crystal & case & method & remark & free-surface segregation energy from an interstitial site in bulk MoSi$_2$ (negative if bound), solute on the MoSi$_2$ fracture surface [eV] \\
\hline
interstitial N at the coincidence interface of tetragonal MoSi2(110) with N-terminated wurtzite AlN(000-1) & one impurity atom per 0.71 nm², near-coincidence match of 4:9 surface cells, in-plane rotation 0.1°, misfit accommodated by straining AlN -2.8% and -3.1% & r2SCAN & not checked against measurements; an idealized interface, with no sites tried inside the AlN; on the faces it's nearly two separate defects; may depend strongly on the coverage; the conductor would break within itself first; the fracture surfaces are metastable & -4.94 \\